Simulation summary

According to LDA, intermetallic NiCu2 [Fm-3m] has a lowest optical phonon at the zone centre (negative if imaginary) of 195.4 cm⁻¹.
According to MACE-MPA-0 (machine-learned potential), Li3Ag3NAs [P3m1] has a lowest optical phonon at the zone centre (negative if imaginary) of -120.9 cm⁻¹.
According to SevenNet-l3i5 (machine-learned potential), Tl2TeO3 [C2/m] has a lowest optical phonon at the zone centre (negative if imaginary) of -66.54 cm⁻¹.
At the PBEsol level, Pb4SSe3 [P4/mmm] (uniaxial strain ∥ [001]: -1.5%) shows a lowest optical phonon at the zone centre (negative if imaginary) of 10.67 cm⁻¹.
According to PET-OMat-S (machine-learned potential), α-bismuth (-1.5% (0001) biaxial strain) has a lowest optical phonon at the zone centre (negative if imaginary) of 80.80 cm⁻¹.
At the GFN1-xTB (tight binding) level, WMo3S8 [Pmm2] (remark: doubtful: it relaxed to a cell whose proportions differ from the given one's by over 8%) shows a lowest optical phonon at the zone centre (negative if imaginary) of 21.96 cm⁻¹.
According to SevenNet-0 (machine-learned potential), Ru2CoPdSi8 (ruthenium cobalt palladium silicide) [R-3m] has a lowest optical phonon at the zone centre (negative if imaginary) of 29.59 cm⁻¹.
At the PBEsol level, SnGe2O6 [C222] (on the lattice of TiGe2O6) shows a lowest optical phonon at the zone centre (negative if imaginary) of -138.2 cm⁻¹.
According to SevenNet-0+D3(BJ) (machine-learned potential), WSeTe [P-3m1] (+2% (0001) biaxial strain) has a lowest optical phonon at the zone centre (negative if imaginary) of 16.76 cm⁻¹.
According to MACE-MPA-0 (machine-learned potential), ScPtSn2 [P4/mmm] has a lowest optical phonon at the zone centre (negative if imaginary) of -27.80 cm⁻¹.
At the PET-OMat-S (machine-learned potential) level, Sr2SbNbTe6 [P-3m1] shows a lowest optical phonon at the zone centre (negative if imaginary) of -102.8 cm⁻¹.
According to LDA, indium monoselenide (InSe) [I4/mcm] has a lowest optical phonon at the zone centre (negative if imaginary) of -72.31 cm⁻¹.
At the PBEsol level, cesium aluminate (CsAlO2) [Fd-3m] shows a lowest optical phonon at the zone centre (negative if imaginary) of -47.27 cm⁻¹, a mean electronic relative permittivity of 3.310, a long-wavelength refractive index (mean over directions) of 1.819 and a birefringence (extraordinary less ordinary index) of 0.000.
According to LDA, rock-salt TiN [Fm-3m] (+1% uniaxial strain along [001], other dimensions held) has a lowest optical phonon at the zone centre (negative if imaginary) of 520.1 cm⁻¹.
At the MACE-MPA-0 (machine-learned potential) level, intermetallic TiNbAl2 [Pmmm] shows a lowest optical phonon at the zone centre (negative if imaginary) of 99.54 cm⁻¹.
At the PBE level, a nanosheet of titanium disulfide (TiS2) shows a lowest optical phonon at the zone centre (negative if imaginary) of 128.7 cm⁻¹.
At the PET-OMat-S (machine-learned potential) level, CrMnO3 (chromium manganese oxide) [R3] shows a lowest optical phonon at the zone centre (negative if imaginary) of 169.8 cm⁻¹.
At the PBEsol level, CuAl2 [I4/mmm] shows a lowest optical phonon at the zone centre (negative if imaginary) of 168.8 cm⁻¹.
According to PET-MAD-S 1.6 (machine-learned potential), Hf2Pt2S7Se [Cm] has a lowest optical phonon at the zone centre (negative if imaginary) of 35.43 cm⁻¹.
At the PBEsol level, SrHgCl3 [R3c] shows a lowest optical phonon at the zone centre (negative if imaginary) of -180.3 cm⁻¹.
At the SevenNet-0 (machine-learned potential) level, TaSi5C3Ge3 [Cm] shows a lowest optical phonon at the zone centre (negative if imaginary) of 66.86 cm⁻¹.
According to GFN1-xTB (tight binding), MnP-type NiSi [Pnma] (+2.4% uniaxial strain along [001], other dimensions held) (remark: doubtful: it relaxed to a cell whose proportions differ from the given one's by over 8%) has a lowest optical phonon at the zone centre (negative if imaginary) of 65.65 cm⁻¹.
According to rVV10, Ge2TeSe [Pmc21] (-1.2% (001) biaxial strain) has a lowest optical phonon at the zone centre (negative if imaginary) of 10.90 cm⁻¹.
According to PBEsol+D3, KRbAu2 [Fm-3m] (-1.6% biaxial strain in the (001) plane) has a lowest optical phonon at the zone centre (negative if imaginary) of 53.38 cm⁻¹.
At the LDA level, boron nitride (BN) [Fmm2] shows a lowest optical phonon at the zone centre (negative if imaginary) of 757.0 cm⁻¹.
According to PBEsol, delafossite silver chromite [R-3m] has a lowest optical phonon at the zone centre (negative if imaginary) of 93.08 cm⁻¹.
According to PBE+D3(BJ), L-antimony(III) oxyfluoride [Pnma] has a lowest optical phonon at the zone centre (negative if imaginary) of 38.99 cm⁻¹, a mean electronic relative permittivity of 4.179 and a long-wavelength refractive index (mean over directions) of 2.044.
At the PET-MAD-S 1.6 (machine-learned potential) level, SrZnF4 (strontium zinc fluoride) [Cmc21] shows a lowest optical phonon at the zone centre (negative if imaginary) of 63.81 cm⁻¹.
According to PBE+D3, zinc-blende InAs [F-43m] (-2% biaxial strain in the (001) plane) has a lowest optical phonon at the zone centre (negative if imaginary) of 209.9 cm⁻¹.
At the PBE level, MgCd2S3 (magnesium cadmium sulfide) [P3m1] shows a lowest optical phonon at the zone centre (negative if imaginary) of 39.70 cm⁻¹, a mean electronic relative permittivity of 5.370 and a long-wavelength refractive index (mean over directions) of 2.317.
At the MACE-MPA-0 (machine-learned potential) level, Sr2SbNbO6 [Amm2] shows a lowest optical phonon at the zone centre (negative if imaginary) of -88.07 cm⁻¹.
According to PBEsol, intermetallic NbCo2 [Fd-3m] has a lowest optical phonon at the zone centre (negative if imaginary) of -77.25 cm⁻¹.